According to PET-OMAD-S (machine-learned potential), orthorhombic AlNb4 (Fmmm, no. 69) (+1.5% uniaxial deformation along [001]) has an energy difference ΔE with respect to the unstrained lattice of 1.296 meV/atom and a uniaxial tensile stress (negative in compression) of 1.579 GPa.
According to PBEsol, orthorhombic FeMn5 (Cmmm, no. 65) (remark: doubtful: two programs disagree under PBEsol) has a density of states within about 0.2 eV of the Fermi energy of 1.172 states/eV per atom.